Al7BN8 (Cm), Cl on N's site, an ordered alloy, on the 2a site with 1 B + 3 Al neighbours at a mean 1.83 Å by DD-RSH-CAM (remark: this charge state isn't settled) → distance between Cl and its nearest neighbor Al in the +2 charge state 2.23 Å, off-center displacement of Cl (charge state +2) 0.19 Å, distance between Cl and its nearest neighbor Al in the 0 charge state 2.22 Å, off-center displacement of Cl (charge state 0) 0.06 Å, distance between Cl and its nearest neighbor B in the -2 charge state 1.78 Å, off-center displacement of Cl (charge state -2) 1.66 Å
rhombohedral LaAlO3, point defect Cl_O by r2SCAN meta-GGA → distance between Cl and its nearest neighbor Al in the +1 charge state 2.21 Å, off-center displacement of Cl (charge state +1) 0.13 Å
sapphire (Al2O3), point defect Cl_O by DD-RSH-CAM → distance between Cl and its nearest neighbor Al in the +1 charge state 2.13 Å, off-center displacement of Cl (charge state +1) 0.15 Å, distance between Cl and its nearest neighbor Al in the -1 charge state 2.14 Å, off-center displacement of Cl (charge state -1) 0.15 Å
α-AlF3 (R-3c), Cl on F's site by DD-RSH-CAM → distance between Cl and its nearest neighbor Al in the 0 charge state 2.16 Å, off-center displacement of Cl (charge state 0) 0.67 Å
ScAl7N8 (No. 8), point defect Cl_N, an ordered alloy, on the 2a site with 4 Al neighbours at a mean 1.94 Å by r2SCAN meta-GGA → distance between Cl and its nearest neighbor Al in the -1 charge state 2.17 Å, off-center displacement of Cl (charge state -1) 0.80 Å
AlSb (F-43m), interstitial Cl by r²SCAN+rVV10 → distance between Cl and its nearest neighbor Al in the +1 charge state 2.19 Å
yttrium aluminum garnet (Y3Al5O12), point defect Cl_O by HSE06 hybrid DFT → distance between Cl and its nearest neighbor Al in the +1 charge state 2.18 Å, off-center displacement of Cl (charge state +1) 0.25 Å, distance between Cl and its nearest neighbor Al in the 0 charge state 2.16 Å, off-center displacement of Cl (charge state 0) 0.21 Å, distance between Cl and its nearest neighbor Al in the -1 charge state 2.32 Å, off-center displacement of Cl (charge state -1) 0.31 Å